First-principles data

| Crystal | Symmetry | System | Method | Remark | Result |
|---|---|---|---|---|---|
| HfTaSe4 | P-3m1 | - | DFT-LDA | - | density of states within about 0.4 eV of the Fermi level 0.360 states/eV per atom |
| Ga3AlP4 | I-42m | Ge substituting for Ga (site 2 of 2), 1 in 15 | vdW-DF2 | doubtful: it includes the strain energy of another functional's geometry | substitution energy 1.79 eV |
| CaYPt$_{4}$Sn$_{2}$ intermetallic | P$\bar{6}$m2 | - | PET-MAD-S 1.6 (machine-learned potential) | - | shear modulus (Hill average) 46.11 GPa; Young's modulus (Hill average) 120.5 GPa; elastic constant C11 195.1 GPa; elastic constant C12 102.5 GPa; elastic constant C13 66.03 GPa; elastic constant C33 120.0 GPa |
| cesium potassium osmium fluoride CsKOs$_{2}$F$_{12}$ | R$\bar{3}$m | - | r²SCAN | - | largest spin moment on one atom 2.283 μB; energy of mixing from CsOsF6 and KOsF6 in the R-3m structure 4.000 meV/atom |
| LaPdIn$_{4}$ intermetallic | Cmcm | (110) face, 13.2 Å thick | GGA-PBEsol | - | work function 3.64 eV |
| Sr$_{5}$Pd$_{2}$In intermetallic | Fmmm | La at the Sr position (La$_{Sr}$) (3-fold site), 1-in-20 replacement | HSE | - | density of states within about 0.4 eV of the Fermi level 0.456 states/eV per atom |
| AlNbCN(11$\bar{2}$0) surface | P3m1 | 4.8 Å thick | PET-MAD-S 1.6 (machine-learned potential) | - | surface energy 1.87 J/m² |
| SrLaPd2As2 | P-3m1 | (11-20) surface, 8.6 Å film | mTASK | - | density of states within about 0.2 eV of the Fermi level 0.616 states/eV per atom |